Simulation summary

At the r2SCAN+rVV10 level, a substitutional Rh impurity at the In site (Rh_{In}) in InP shows a nearest-neighbour distance dNN of Rh (neighbour: P), charge +2 of 2.29 angstrom, an off-center displacement of Rh (charge state +2) of 0.07 angstrom, a nearest-neighbour distance dNN of Rh (neighbour: P), charge +1 of 2.30 angstrom and an off-center displacement of Rh (charge state +1) of 0.02 angstrom.